Calculated properties

When rock salt SiC is calculated with PET-OMAD-S (machine-learned potential), the energy relative to the P63mc structure is 657.3 meV/atom.
We ran PET-MAD-S 1.6+D3(BJ) (machine-learned potential) on SnS2 (I-42d) and found that its energy relative to the P63mc structure is 103.4 meV/atom.